First-principles data

| compound | space group | method | calculated E_g (direct) [eV] |
|---|---|---|---|
| CsNbN2 | Fd-3m, no. 227 | HSE | 2.61 |